Calculated properties

At the RPBE level, a single W adatom on Ru(0001) with Zr in a quarter of its top layer (remark: the same calculation in r2SCAN+rVV10 missed its lab check on metal adatoms; the added element's arrangement is assumed) shows a ΔE_ads from the free atom (negative = exothermic) of -6.886 eV. According to DLPNO-CCSD(T)/CBS//B3LYP-D4 plus ωB97M-V/SMD solvation, the aqueous cleavage of the Ga-P bond of Ga(OH)2(H2O)-PH2 (a cluster model of GaP) by HCl (3 further explicit waters, etchant at 1 mol/L, its parts already together, a path on which the metal first binds the new group) (remark: this method missed its lab check; includes the metal's uptake of water; the metal may hold too few waters) has a Gibbs free energy of the product complex relative to the separated reactants at 25 °C of -46.8 kJ/mol. At the r2SCAN meta-GGA level, an O atom (bonded to 1 In, 1 Ga and 1 Zn; 1.76 Å from the defect) at interstitial H (charge +1; as a hydroxyl; nearest metals Ga at 2.3 Å, In at 2.5 Å, Zn at 2.5 Å, In at 2.8 Å and In at 3.4 Å) in amorphous form of InGaZnO4 (remark: such values missed their lab check; a learned potential made the glass; includes a lasting rearrangement of the glass) shows a NQCC C_Q for ¹⁷O of 3.90 MHz and a η (EFG) of 0.68. At the r²SCAN ΔSCF on r²SCAN+rVV10 geometries level, a Cl atom (bonded to Hf of the surface) of reacted Cl2 (split into Cl (on Hf) and Cl (on O)) on clean (001)-oriented monoclinic HfO2 surface (coverage = 0.95/nm2) (remark: its lab check passed, but had no case like this; the surface is metastable, as it has a lower form; other products may be lower) shows an E_B(Cl 2p3/2) (adsorbate-free surface E_vac = 0, calibrated to one experimental line) of 204.07 eV. According to DD-r²SCAN, Re replacing Sn in tetragonal rutile SnO2 (total spin moment of 1 μB in the +2 charge state and 2 μB in the +1 charge state) (remark: such values missed their lab check) has an E(q = +2, R_eq of q = +1) − E(q = +2, R_eq of q = +2) of 0.92 eV, an electron–phonon coupling strength (Huang–Rhys factor) in charge state +2, from the geometry of charge state +1 of 16, an effective vibrational quantum ħΩ at charge +2 along the generalized coordinate Q between charge states +2 and +1 of 51 meV, an E(q = +1, R_eq of q = +2) − E(q = +1, R_eq of q = +1) of 0.88 eV, an electron–phonon coupling strength (Huang–Rhys factor) in charge state +1, from the geometry of charge state +2 of 16 and an effective vibrational quantum ħΩ at charge +1 along the generalized coordinate Q between charge states +2 and +1 of 50 meV. At the HSE06 ΔSCF on r²SCAN geometries level, a vacancy–Ge defect pair (Vac_La–Ge_La) in hexagonal La2O3 (charge -2, atom: Ge with 4 O at 1.76 to 1.80 Å, part of the defect) (remark: such values missed their lab check) shows a Ge 2p XPS chemical shift vs. Ge on the La site (q = +1) of -0.52 eV. At the DD-PBE0 on HSE06 geometries level, Al on Ga's site next to Mg on Ga's site in wurtzite GaN (P63mc) (charge 0, spin 1/2, about C1 symmetry, nucleus: Mg with 4 N at 2.04 to 2.05 Å, part of the defect, 2.05 Å from the atom with the most spin) (remark: may not be the lowest state of this charge; not fully relaxed; the cell is far too small for this state) shows a ²⁵Mg nuclear quadrupole coupling constant of -1.14 MHz and a N↑ − N↓ in the atom's Voronoi cell of 0.001 electrons. According to GGA-PBEsol, the band of the antisymmetric Ge-H stretch of GeH3 bonded to Ge (mixed with the antisymmetric Ge-H stretch of GeH3 bonded to Si; 2 modes per cell) at the reacting site after the step Ge2H6(g) → GeH3* + GeH3* (at the two atoms of one dimer (bare Si and bare Ge)) on (001) face of silicon (2×1 structure, rest of the surface covered with H) (A_cell = 2.4 nm²) (remark: the product may have lower forms) has a mean bond length ⟨r⟩ of the stretching bonds of 1.536 Å. According to GGA-PBEsol, BAs (F-43m, #216) (tensile axis ∥ [210], all other σ_ij = 0) has a tensile Cauchy stress σ at a strain of 1% of 2.78 GPa, a tensile Cauchy stress σ at a strain of 2.5% of 6.81 GPa, a tensile Cauchy stress σ at a strain of 5% of 13.0 GPa, a tensile Cauchy stress σ at a strain of 7.5% of 18.5 GPa, a tensile Cauchy stress σ at a strain of 10% of 23.2 GPa and a tensile Cauchy stress σ at a strain of 12.5% of 27.1 GPa. At the HSE06 ΔSCF on r²SCAN geometries level, a P–Bi defect pair (P_Ge–Bi_Ge) in diamond-cubic Ge (Fd-3m, #227) (at the measured lattice, charge 0, atom: Bi with 3 Ge at 2.71 Å and 1 P at 3.26 Å, part of the defect) (remark: such values missed their lab check, which had only other elements; one k-point can split like atoms by about 0.3 eV; the frozen core may make Bi's shifts too large) shows a Bi 4f XPS chemical shift vs. Bi on the Ge site (q = +1) of -0.74 eV. At the rev-vdW-DF2 level, the reaction O3* → O2* + O* on Ir(111) precovered with 1.2 (EtCp) per nm² (1.61 nm² cell) (remark: not checked against measurements; an adsorbed state may be short-lived; it may split as it lands) shows an energy of reaction with all species adsorbed separately of -2.05 eV. According to r2SCAN meta-GGA, an H atom (neighbours Ga at 1.71 Å (which has 3 O), In at 1.87 Å (5 O); nearest O at 2.66 and 2.68 Å) at an O vacancy holding one H (charge +1; as H on metal; the missing O was bonded to 1 In, 1 Ga and 1 Zn; nearest metals Ga at 1.9 Å, In at 2.1 Å, Zn at 2.2 Å, Ga at 3.5 Å and Zn at 3.6 Å) in non-crystalline In–Ga–Zn oxide with [In]:[Ga]:[Zn] = 1:4:1 (remark: such values missed their lab check, which had only other elements; a learned potential made the glass) has an electric quadrupole coupling constant C_Q of the ²H nucleus of 0.075 MHz and a η (EFG) of 0.15.